## SrZn2Al5 (Immm)
GGA-PBEsol results
electronic density of states near the Fermi level (within about 0.2 eV): 0.283 states/eV per atom

## Au4Sr5Ge (P4/mmm), (101)-oriented surface, 11.0-Å-thick slab
r²SCAN results
remark: doubtful
electronic density of states near the Fermi level (within about 0.2 eV): 0.619 states/eV per atom

## Sn4In2NiSc2 (Cmmm), (100)-oriented surface, 4.2-Å-thick slab
HISS results
electronic density of states near the Fermi level (within about 0.2 eV): 0.446 states/eV per atom

## NbY4N5 (I4), (110)-oriented surface, 10.6-Å-thick slab
HSE results
electronic density of states near the Fermi level (within about 0.2 eV): 0.302 states/eV per atom

## RuLa2Si (R3m), (11-20)-oriented surface, 4.2-Å-thick slab
r²SCAN results
electronic density of states near the Fermi level (within about 0.2 eV): 1.195 states/eV per atom

## RhCo4Al5 (P4/mmm)
r2SCAN+rVV10 results
electronic density of states near the Fermi level (within about 0.2 eV): 0.423 states/eV per atom

## InAuSc (P-62m), (10-10)-oriented surface, 17.6-Å-thick slab
r2SCAN+SOC results
electronic density of states near the Fermi level (within about 0.2 eV): 0.495 states/eV per atom

## Al3NiSc3Si2 (P-62m), (10-10)-oriented surface, 22.7-Å-thick slab
HSE results
electronic density of states near the Fermi level (within about 0.2 eV): 0.303 states/eV per atom

## GaIn2AgSc4 (R-3m), (10-10)-oriented surface, 4.2-Å-thick slab
HSE results
electronic density of states near the Fermi level (within about 0.2 eV): 0.636 states/eV per atom

## GaAu2La2 (P4/mbm), (100)-oriented surface, 3.9-Å-thick slab
HSE results
electronic density of states near the Fermi level (within about 0.2 eV): 0.864 states/eV per atom

## Zr5Ru (P4/mmm), (110) surface, 6.9 Å film
EV93 results
electronic density of states near the Fermi level (within about 0.2 eV): 1.234 states/eV per atom

## AlCu2 (P-3m1)
MS-B86bl results
electronic density of states near the Fermi level (within about 0.2 eV): 0.221 states/eV per atom

## AgCu4 (P4/mmm), (101) surface, 10.6 Å film
LDA results
electronic density of states near the Fermi level (within about 0.2 eV): 0.317 states/eV per atom

## Al6Cu3Sr2 (P-62m), (10-10)-oriented surface, 13.4-Å-thick slab
HSEsol+SOC results
electronic density of states near the Fermi level (within about 0.2 eV): 0.269 states/eV per atom

## SnAuMg2 (P4/mmm)
r²SCAN results
remark: doubtful
electronic density of states near the Fermi level (within about 0.2 eV): 0.298 states/eV per atom

## Sn4ZnRh2 (R-3m), (10-11)-oriented surface, 7.4-Å-thick slab
r2SCAN+D3(BJ)-ATM results
electronic density of states near the Fermi level (within about 0.2 eV): 0.484 states/eV per atom

## Cu4Ni4Pt (I4/mmm)
GGA-PBEsol results
electronic density of states near the Fermi level (within about 0.2 eV): 1.106 states/eV per atom

## NpTe (Pm-3m)
r²SCAN results
electronic density of states near the Fermi level (within about 0.2 eV): 1.636 states/eV per atom
average Fermi velocity: 1.243 10⁵ m/s
degree of spin polarisation around EF: 93.36 %
largest atomic spin magnetic moment: 4.406 μB

## Mg3Si2 (P43212), (100) surface, 5.2 Å film
MS-PBEl results
electronic density of states near the Fermi level (within about 0.2 eV): 0.219 states/eV per atom

## CuPd2Ca2, (100)-oriented slab, slab thickness of about 7 Å, surface indexed in the ordered cell
GGA-PBEsol results
electronic density of states near the Fermi level (within about 0.2 eV): 0.424 states/eV per atom

## NbTi2C (C2/m), (110)-oriented surface, 10.3-Å-thick slab
r²SCAN results
electronic density of states near the Fermi level (within about 0.2 eV): 0.913 states/eV per atom

## ZrCaP (P4/nmm)
GGA-PBEsol results
electronic density of states near the Fermi level (within about 0.2 eV): 0.354 states/eV per atom
Voigt–Reuss–Hill shear modulus: 45.46 GPa
VRH Young's modulus: 114.0 GPa
C11: 132.8 GPa
C12: 77.69 GPa
C13: 36.79 GPa

## SnPtSc2 (P21/m), (010)-oriented surface, 8.8-Å-thick slab
GGA-PBEsol results
electronic density of states near the Fermi level (within about 0.2 eV): 0.608 states/eV per atom

## Bi8Pd3Pt (R-3), (0001)-oriented surface, 3.9-Å-thick slab
r²SCAN results
remark: doubtful
electronic density of states near the Fermi level (within about 0.2 eV): 0.238 states/eV per atom

## WTi5Ge2Si2 (Cmmm)
GGA-PBEsol results
electronic density of states near the Fermi level (within about 0.2 eV): 0.777 states/eV per atom

## GaCoRhHf (F-43m), (110)-oriented surface, 4.3-Å-thick slab
r²SCAN results
electronic density of states near the Fermi level (within about 0.2 eV): 0.547 states/eV per atom
degree of spin polarisation around EF: -31.84 %
largest atomic spin magnetic moment: 1.030 μB

## Y5AsSb4 (I4/mmm), (110)-oriented surface, 12.1-Å-thick slab
LDA results
electronic density of states near the Fermi level (within about 0.2 eV): 0.125 states/eV per atom

## Ru5Ta (P-62m)
r²SCAN results
electronic density of states near the Fermi level (within about 0.2 eV): 1.023 states/eV per atom

## Ag3Pd (P63/mmc), (0001)-oriented surface, 11.6-Å-thick slab
r2SCAN+D3(BJ) results
remark: doubtful
electronic density of states near the Fermi level (within about 0.2 eV): 0.271 states/eV per atom

## RhRuZr4 (P4/mmm), (110)-oriented surface, 9.3-Å-thick slab
HSE results
electronic density of states near the Fermi level (within about 0.2 eV): 0.711 states/eV per atom

## ZnPdSr2 (R3m), (11-20)-oriented surface, 8.8-Å-thick slab
vdW-DF3-opt2 results
electronic density of states near the Fermi level (within about 0.2 eV): 0.559 states/eV per atom

## Ni7W6 (R-3m), (10-11)-oriented surface, 8.0-Å-thick slab
GGA-PBEsol results
electronic density of states near the Fermi level (within about 0.2 eV): 1.120 states/eV per atom